First-principles data

Task: estimate the LDA result for W2Al3Ge (Amm2) (remark: doubtful: it includes the strain energy of another functional's geometry).
Answer: alloy formation enthalpy from the I4/mmm parent compounds WGe2 and WAl2 -29.13 meV atom⁻¹

Task: estimate the LDA (VWN) result for the tungsten aluminum germanide WAlGe (I4mm) (remark: doubtful: it includes the strain energy of another functional's geometry).
Answer: alloy formation enthalpy from the I4/mmm parent compounds WGe2 and WAl2 -97.69 meV atom⁻¹